Compound, Symmetry, Case, Functional, Remark, Result, expt.
SrPtP, P63/mmc, -, PBEsol, doubtful, ρλ along the c-axis 117.6 10⁻¹⁶ Ω m², -
Sc5Ru, "C2/m, No. 12", -, r2SCAN, -, atomic volume 22.2 A^3/atom, -
BaAu2SnO2Se2, "C2, No. 5", -, r2SCAN, -, lowest optical phonon frequency at Γ (imaginary shown as negative) 26.55 1/cm, -
Zn4SSe2Te, "P3m1, No. 156", -, PBEsol, -, single-crystal elastic constant C13 36.22 GPa; single-crystal elastic constant C33 122.0 GPa; single-crystal elastic constant C44 22.62 GPa; ν (Hill average) 0.307; polycrystalline P-wave velocity 4.342 km s⁻¹; polycrystalline transverse sound velocity 2.292 km s⁻¹, -
InBr2I, "C2/m, No. 12", -, RPA@r2SCAN, -, E_f -0.55 eV per atom, -
LaRu2SiAs, "I4mm, No. 107", (001) in-plane biaxial strain of +0.5%, r2SCAN, -, "density of states N(E) averaged over approximately EF ± 0.2 eV 0.417 states/eV per atom; strain energy 0.838 meV atom⁻¹; average in-plane normal stress (+ tensile, − compressive) 1.531 GPa", -
CsCuF5, "C2/m, No. 12", cell parameters taken from CsAgF5, r2SCAN, doubtful, density of states N(E) averaged over approximately EF ± 0.2 eV 0.141 states/eV per atom, -
Rh4Fe, "I4/m, No. 87", -, HSE06, not the ground state, E_f -0.17 eV per atom, -
Nb2Al, "I4/mcm, No. 140", -, mBEEF, -, atomic volume 17.0 A^3/atom, -
BaSr3Sb2O, "I4mm, No. 107", -, HSE06, -, atomic volume 32.0 A^3/atom, -
AgCuAl2S4, "I-4, No. 82", -, r2SCAN, -, "lowest optical phonon frequency at Γ (imaginary shown as negative) 55.79 1/cm; κL (⊥ c, 300 K) 2.309 W/m-K", -
LaYLuAlO6, "R3, No. 146", -, r2SCAN+D3(BJ), doubtful: it includes the strain energy of another functional's geometry, E_f -3.69 eV per atom, -
Cs2TeCl4Br2, "I4/mmm, No. 139", -, HSE06, -, single-crystal elastic constant C13 5.73 GPa; single-crystal elastic constant C33 12.83 GPa; single-crystal elastic constant C44 5.13 GPa; ν (Hill average) 0.266; polycrystalline P-wave velocity 2.032 km s⁻¹; polycrystalline transverse sound velocity 1.147 km s⁻¹, -
monoclinic Ga2S3, "Cc, No. 9", (001) in-plane biaxial strain of +2.4%, r2SCAN+D4, -, "computed direct gap Eg,dir 2.296 eV", unstrained Ga2S3 (Cc): band gap = 3.2 eV
TiVAs, "P4/nmm, No. 129", -, MACE-MPA-0 (machine-learned potential), without LO-TO splitting, highest Γ-point phonon frequency 206 1/cm, -
Sr2Ca2IBr7, Cm, -, HLE17, -, directional harmonic mean hole mass ⟨1/mh*⟩⁻¹ 1.706 m₀, -
rock-salt GaTe, -, [001]–[110] shear strain: +6.75%, r2SCAN, -, density of states N(E) averaged over approximately EF ± 0.2 eV 0.404 states/eV per atom; average Fermi velocity 10.89 10⁵ m/s; σ_shear 1.805 GPa, -
Au3In4, "R-3m, No. 166", -, PBEsol, -, E_f -0.16 eV per atom, -
Hf2Ti2Se3S5, "P1, No. 1", -, HSE06, -, computed bandgap 0.81 eV, -
D022 TaNi3, "I4/mmm, No. 139", (100) in-plane biaxial strain of +1.2%, HSE06, -, computed bandgap 0.00 eV, -
MnP-type PdSi, "Pnma, No. 62", "-3% (001) biaxial strain, out-of-plane dimension fixed", PBEsol, -, computed bandgap 0.00 eV, "unstrained PdSi (B31, Pnma): band gap = 0 eV (a metal, no gap)"
As2CuO4, "P4/ncc, No. 130", -, SevenNet-0 (machine-learned potential), not the ground state, lowest optical phonon frequency at Γ (imaginary shown as negative) -58.53 1/cm, -
CuPt4, I4/m, -1.6% biaxial strain in the (001) plane, PET-MAD-S 1.6 (machine-learned potential), -, "strain energy 5.389 meV atom⁻¹; average in-plane normal stress (+ tensile, − compressive) -3.997 GPa", -
MgCd2ZnTe4, "R3m, No. 160", -, HSE06, -, lowest optical phonon frequency at Γ (imaginary shown as negative) 26.66 1/cm, -
Ra2BaSr3Se6, "Cm, No. 8", -, HSE06, -, density ρ 5.296 g cm⁻³; average nearest-neighbor distance ⟨dNN⟩ 3.212 Å; lattice parameter along the a axis 24.00 Å; lattice parameter b 4.604 Å; length of lattice vector c 7.979 Å; conventional unit cell angle β 109.4 °, -
Hf2Pd3Ag, P4mm, "+1% uniaxial strain along [001], other dimensions held", PBEsol, without LO-TO splitting, highest Γ-point phonon frequency 182 1/cm, -
ZrTa3C4, "I4/mmm, No. 139", -, HSE06, -, computed bandgap 0.00 eV, -
MgZnCdS3, "P1, No. 1", -, PBEsol, -, density ρ 3.748 g cm⁻³; average nearest-neighbor distance ⟨dNN⟩ 2.376 Å; lattice parameter along the a axis 6.846 Å; lattice parameter b 6.859 Å; length of lattice vector c 6.874 Å; average S-site bond length (4 nearest neighbors) 2.430 Å, -
TiAg2In, "Fm-3m, No. 225", -, r2SCAN-L, -, E_f 0.04 eV per atom, -
RuAu, "P-3m1, No. 164", -, HSE06, -, lowest optical phonon frequency at Γ (imaginary shown as negative) 36.11 1/cm, -
TaMo5, "Cmmm, No. 65", "+2% (001) biaxial strain, out-of-plane dimension fixed", rMS-RPBEl, -, density of states N(E) averaged over approximately EF ± 0.2 eV 0.511 states/eV per atom, -
KBaBi, F-43m, -, r2SCAN, -, "lowest optical phonon frequency at Γ (imaginary shown as negative) 80.41 1/cm; isotropic average of the lattice thermal conductivity tensor at 300 K 2.830 W/m-K; κl,avg (300 K, no isotope scattering) 2.835 W/m-K", -